[PBE] N5 Ti3 Zr2 [#12]: lattice constant a = 10.33 Å, lattice constant b = 3.106 Å, lattice constant c = 7.632 Å, density = 6.171 g/cm³, mean distance to the nearest neighbour = 2.143 Å, β of the conventional cell = 119.5 °
[PBEsol] Al2PSb [R3m], Sn substituting for Sb, 1 in 7: lattice constant a = 4.078 Å, lattice constant c = 20.46 Å, mean distance from the doped site to its 4 nearest neighbours = 2.588 Å, change in volume per atom = -0.287 %